Computed values

amorphous In-Zn oxide (In:Zn = 1:3), In atom (with a share of the trapped electrons; neighbours O at 2.14, 2.17, 2.19 and 2.36 Å; nearest metal Zn at 2.94 Å; 1.86 Å from the defect) at an O vacancy (charge 0; the missing O was bonded to 1 In and 3 Zn; nearest metals Zn at 1.6 Å, Zn at 1.8 Å, In at 1.9 Å, Zn at 3.1 Å and Zn at 3.2 Å) / r2SCAN meta-GGA (remark: a learned potential made the glass; it may ionize in a larger cell) / increase in s-electron count within the atomic sphere relative to the same atom without the defect: 0.09
adsorbed antimony cluster of 5 atoms on single-layer WS2, lowest form found, unreacted with the surface / rev-vdW-DF2 (remark: the same calculation in r2SCAN+rVV10 missed its lab check) / Eb/n relative to isolated adatoms (positive = attractive): 2.13 eV / energy cost of splitting off one atom as an isolated adatom: 1.56 eV / per-atom atomisation energy of the adsorbed cluster into gas-phase atoms, leaving the clean slab: 2.42 eV / reaction energy for dissociation into adsorbed fragments of 3 and 2 atoms: 2.14 eV